Simulation summary

crystal	symmetry	system	theory	remark	result
amorphous In-Ga-Zn-O (In:Ga:Zn = 1:3:6)	-	Zn atom (bonded to 4 O; to 6 O without the defect; 3.92 Å from the defect) at an O vacancy (charge 0; the missing O was bonded to 1 Ga and 3 Zn; nearest metals Zn at 1.5 Å, Zn at 1.6 Å, Zn at 1.9 Å, Ga at 2.6 Å and Zn at 3.1 Å)	LAK on r2SCAN geometries	such values missed their lab check; a learned potential made the glass; includes a lasting rearrangement of the glass	⁶⁷Zn quadrupole coupling constant (C_Q) 23.5 MHz
molecular O$_{2}$ interstitial defect in amorphous InGaO (In/Ga = 1/5)	-	at a site beside a void where it rests at charge 0 as a triplet O2 molecule, with O bonded to no metal, and O bonded to Ga at 2.34 Å	HSE06 (relaxed in HSE06)	a learned potential made the glass; not checked against measurements, and a related check on crystals missed; one site in one model	transition level (0/-2) below E$_{c}$ 1.08 eV; acceptor level (0/-1) below E$_{c}$ 1.44 eV; double acceptor level (-1/-2) below E$_{c}$ 0.73 eV
the transition state of the gas-phase ligand exchange Ti(N(CH3)2)4 + Si2H6 → TiH(N(CH3)2)3 + CH3N(CH3)SiH2SiH3	-	singlet path	ωB97X-D3(BJ)	-	Ti-N distance (breaking bond) 2.11 Å; Ti-N Mayer bond order (breaking bond) 0.50; Si-H distance (breaking bond) 1.61 Å; Si-H Mayer bond order (breaking bond) 0.56; r_Ti–H (forming bond) 1.96 Å; BO_Mayer(Ti–H) of the forming bond 0.30
CCCCC* dissociation into CCCC* and C* on the Si-terminated IrSi(011) surface (lattice parameters b < a < c)	-	-	r2SCAN+rVV10//rev-vdW-DF2	the same calculation in rev-vdW-DF2 missed its lab check	transition-state energy relative to the adsorbed reactant 1.80 eV
reaction Hf(cyclo[CCHCHCHCH])* → Hf* + cyclo[CCHCHCHCH]* on Hf/N-terminated HfN(100)	-	-	harmonic transition-state theory on r2SCAN+rVV10//rev-vdW-DF2	the same calculation in rev-vdW-DF2 missed its lab check on barriers; the program warned about an electronic state; DFT didn't follow the whole path	log10 of the forward rate coefficient in s⁻¹ at 200 °C -7.6; log10 of the forward rate coefficient in s⁻¹ at 300 °C -4.1; log10 of the forward rate coefficient in s⁻¹ at 400 °C -1.6; 300 °C reverse rate constant per site at unit coverages, log10(k/s⁻¹) 8.1
amorphous In-Zn-O with In:Zn = 1:1	-	O atom (neighbours Zn at 2.02 Å (which has 4 O), In at 2.18 Å (6 O), In at 2.19 Å (5 O), In at 2.23 Å (6 O); 2.67 Å from the defect) at interstitial H (charge -1; as H on metal; nearest metals Zn at 1.7 Å, Zn at 1.8 Å, In at 2.2 Å, Zn at 3.3 Å and Zn at 3.3 Å)	HSE06 on r2SCAN geometries	such values missed their lab check; a learned potential made the glass; usually not the lowest form at this charge; includes a lasting rearrangement of the glass	¹⁷O NMR quadrupolar coupling parameter C_Q 2.01 MHz; quadrupolar asymmetry parameter η$_{Q}$ 0.57
OH-terminated amorphous HfO$_{2}$ (6.7 OH nm⁻²)	-	reaction O-H* + Hf(OtBu)4 → O-Hf(OtBu)3* + tBuOH (Hf(OtBu)4 = tetrakis(tert-butoxo)hafnium) at a full inhibitor layer of acetic acid (bound by AcOH + OH* → C2H3O2* + H2O; 6.7 per nm²), less one molecule per cell,, 1.19 nm² cell, gas at 10 Pa	transition-state theory on ωB97M-V//r2SCAN+rVV10	not checked against measurements; a higher saddle may lie on the way; a surface atom is drawn up, over an unknown barrier; an unconfirmed saddle; crowded by its periodic images; one patch of a glass that a learned potential made; with estimated vibrations	log10 of the net turnover frequency in s⁻¹ at 150 °C, neglecting competing reactions -3.7; log10 of the net turnover frequency in s⁻¹ at 250 °C, neglecting competing reactions -4.0; log10 of the net turnover frequency in s⁻¹ at 350 °C, neglecting competing reactions -4.2
N on O's site in amorphous InGaZnO4 of low density (4.75 g/cm³)	-	at an O site originally bonded to Ga at 1.83 Å, Ga at 1.85 Å, Zn at 1.90 Å, Fermi level at the conduction band minimum, against ½N2 and ½O2	HSE06	a learned potential made the glass; not checked against measurements, and a related check on crystals missed; one site in one model; includes a lasting rearrangement of the glass	formation energy of the defect in the +1 charge state 6.15 eV
otherwise hydrogen-saturated 2×1 silicon (001) surface	-	band of the umbrella of CH3 bonded to Si (one mode per cell) at the reacting site after the step SiH3CH3(g) → SiH2CH3* + H* (at the two atoms of one dimer (bare Ge and bare Ge)), 2.4 nm² cell	PBEsol	the product may have lower forms	harmonic frequency ω 1205 1/cm
amorphous In-Ga-Zn oxide (In:Ga:Zn = 10:1:1)	-	In atom (bonded to 5 O; to 6 O without the defect; 2.62 Å from the defect) at an O vacancy holding two H (charge +2; as one H on metal and a hydroxyl; the missing O was bonded to 3 In and 1 Zn; nearest metals In at 1.9 Å, In at 2.3 Å, Zn at 2.6 Å, In at 2.8 Å and In at 3.4 Å)	r²SCAN	not checked against measurements; a learned potential made the glass; without the cell's charged background, about 0.2 eV higher per unit of positive charge; with the core hole its sign may differ	initial-state In 1s core-level binding energy shift relative to the In average in the defect-free film -0.02 eV; initial-state In 1s core-level shift (CLS) from the same atom's binding energy in the pristine structure -0.01 eV
tetragonal Al$_{3}$Ta	I4/mmm, no. 139	D022 structure, in tension along [110], other stresses relaxed	RPBE	-	true stress in tension at 15% strain 20.9 GPa; true stress in tension at 17.5% strain 21.3 GPa; true stress in tension at 20% strain 20.9 GPa; true stress in tension at 22.5% strain 19.8 GPa
α-Al2O3	R-3c	Se on O's site, net spin 1 μB at charge +1 and 0 μB at charge 0	DD-r2SCAN	one charge is never the lowest (negative U)	ΔQ (+1/0) 1.39 amu^½ Å; maximum atomic displacement between charge states +1 and 0 0.14 Å
t-ZrO$_{2}$ (space group P42/nmc) with 12.5% Ce placed in adjacent cation planes in turn, the planes perpendicular to c of the polar phase	-	stress-free, Zr28Ce4O64 cell	r2SCAN+rVV10	-	mass density 6.240 g/cc; effective phonon frequency of the polar modes 213 1/cm
anatase TiO2 with 6 Sn for Ti in 8 formula units	-	one quasi-random cell, stress-free, space group C2/m	r2SCAN+rVV10	not checked against measurements	mean Ti–X distance (X = bonded atom) 1.969 Å; effective co-ordination number of titanium 6; mean Sn–X distance (X = bonded atom) 2.052 Å; effective co-ordination number of tin 6
layered hexagonal (held flat) AlN with Nd on 33.3% of the cation sites	-	stress-free, one quasi-random Al32Nd16N48 cell	LDA	the same calculation in HSE06 missed its lab check; 4f levels left out	calculated band gap (counting any defect levels) 1.2 eV
isolated Ru adatom on Ru(0001) biaxially compressed by 1.5%	-	-	RPBE	the same calculation in r2SCAN+rVV10 missed its lab check on metal adatoms; functionals disagree on its spin	adsorption energy referenced to the isolated gas-phase atom (negative if bound) -4.670 eV